First-principles data

Crystal & Case & Functional & Remark & Core-level Al 2p binding energy (from the Fermi level, calibrated to one measured line) [eV] \\
\hline
amorphous Al$_{2}$O$_{3}$ film with TiN(001) top and bottom electrodes & Al atom (bonded to 4 O at 1.86 to 1.99 Å and 1 N at 1.92 Å; 2.1 Å into the amorphous Al2O3 from the electrode's outer plane) in a stack & r2SCAN ΔSCF & atoms' shifts narrowly missed their lab check; one small model of the interface; the stack has a lower, rebuilt form; the oxide's binding energies are probably too high & 75.90 \\
amorphous Al$_{2}$O$_{3}$ sandwiched between Mo(110) electrodes with 6.2 additional O atoms/nm² & Al atom (bonded to 5 O at 1.77 to 1.97 Å; 5.0 Å into the amorphous Al2O3 from the electrode's outer plane) in a stack & r2SCAN ΔSCF & atoms' shifts narrowly missed their lab check; one small model of the interface; the stack has a lower, rebuilt form; the oxide's binding energies are probably too high & 75.81 \\